Computed values

monoclinic Pd$_3$MnAg$_3$O$_8$ (space group C2/m, No. 12) by DFT-r2SCAN => formation energy -0.65 eV per atom
hexagonal ZnRh$_3$CaSi (space group P$\bar{6}$m2, No. 187) by DFT-r2SCAN => imaginary part of the dielectric constant due to interband transitions at 3 eV 7.1, imaginary part of the dielectric constant due to interband transitions at 5 eV 5.6
tetragonal Tl$_3$Ge$_2$Br$_2$Cl$_5$ (space group I4/mmm, No. 139) by r2SCAN+rVV10 => formation energy -0.98 eV per atom
tetragonal ZnAg$_2$SiO$_4$ (space group I$\bar{4}$, No. 82) by DFT-r2SCAN => bandgap pressure coefficient α$_P$ 5.5 meV/GPa, calculated slope of E$_g$ versus the natural logarithm of volume -0.64 eV, calculated derivative of the smallest direct gap with respect to ln V -0.31 eV, B 117 GPa
CoZnSn (space group Cmcm) by DFT-r2SCAN => DOS at the Fermi level 0.22 per eV per atom
Rb2CaCdBr6 (space group #14) by r2SCAN+rVV10 => energy separation between the two highest valence bands 0.00 eV
tetragonal Ni$_2$YLaB$_2$N$_2$ (space group P4mm, No. 99) by DFT-r2SCAN => elastic stiffness C11 258 GPa, elastic stiffness C12 142 GPa, elastic stiffness C13 119 GPa, elastic stiffness C33 277 GPa, elastic stiffness C44 89.1 GPa, elastic stiffness C66 129 GPa
orthorhombic cobalt(II) carbonate (CoCO$_3$) (space group Pnma, No. 62) by r2SCAN+U => ratio of bulk modulus to shear modulus 2.47, speed of sound (longitudinal) 6.91 km s⁻¹, v$_t$ 3.54 km s⁻¹, average sound velocity 3.97 km s⁻¹, T$_D$ 555 K, minimum phonon thermal conductivity 1.7 W m⁻¹ K⁻¹
rhombohedral Mn$_4$BaSe$_8$ (space group R$\bar{3}$m, No. 166) by r2SCAN+rVV10 => V$_{zz}$(Ba) -14.5 ×10²¹ V/m², asymmetry parameter of the electric field gradient at Ba 0.00, magnitude of the Ba quadrupole coupling constant 82.7 MHz, highest pure quadrupole resonance frequency of barium 41.4 MHz
monoclinic In$_6$Mg$_5$ (space group C2/m, No. 12) by DFT-r2SCAN => Bader volume averaged over Mg sites 9.0 Å^3, Bader volume averaged over In sites 36.3 Å^3
ZrNiIr2 (space group P4/mmm) by DFT-r2SCAN => imaginary part of the dielectric constant due to interband transitions at 0.5 eV 44, imaginary part of the dielectric constant due to interband transitions at 0.75 eV 52, imaginary part of the dielectric constant due to interband transitions at 1 eV 37, imaginary part of the dielectric constant due to interband transitions at 1.25 eV 29, imaginary part of the dielectric constant due to interband transitions at 1.5 eV 28, imaginary part of the dielectric constant due to interband transitions at 2 eV 23
Pd3GaSb (space group P21/m) by DFT-r2SCAN => V$_{zz}$(Ga) 6.49 ×10²¹ V/m², asymmetry parameter of the electric field gradient at Ga 0.47, magnitude of the Ga quadrupole coupling constant 26.8 MHz, highest pure quadrupole resonance frequency of gallium 13.9 MHz, V$_{zz}$(Sb) -10.1 ×10²¹ V/m², asymmetry parameter of the electric field gradient at Sb 0.90